At the r2SCAN level, Cu3AsTe4 (Pmn21) (+1.5% biaxial strain in the (001) plane) shows a volume of 27.0 Å³ per atom.